{"compound": "LiYF4", "space_group": "I41/a", "system": "gap: G0W0", "method": "G0W0 from r²SCAN", "theoretical smallest direct gap from G₀W₀, neglecting the electron–hole interaction [eV]": 12.53}